First-principles data

Calculations on rhombohedral MgNi4O5 [R-3m, rhombohedral] with r2SCAN+U yield a largest atomic moment of 1.68 μB, a magnetisation of 0.00 T and a lead of parallel spins over the best other order of -83 meV per magnetic atom.

With r2SCAN+rVV10, we obtain for tetragonal NiSb2O6 [P4_2/mnm, tetragonal] a volume of 11.1 Å³ per atom.

Calculations on hexagonal Na2ZrF6 [P-62m, hexagonal] with r2SCAN meta-GGA yield a computed band gap of 7.43 eV.

Calculations on Ca2GaTaO6 [R-3] with HSE06 hybrid DFT yield a volume of 11.6 Å³ per atom.

Calculations on orthorhombic KCuF4 [Cmcm, orthorhombic] with HSE06 hybrid DFT yield a net moment of 0.00 μB per atom.

Calculations on orthorhombic Cs3ScSb2 [Ibam, orthorhombic] with r2SCAN meta-GGA yield an energy of formation of -0.79 eV per atom.

Calculations on cubic Cu6CrO8 [Fm-3m, cubic] with r2SCAN+U yield a net moment of 0.13 μB per atom.

With r2SCAN+U, we obtain for AgUVO6 [P21/c] a density of 6.25 g/cm³ and an energy above competing phases of -3 meV/atom.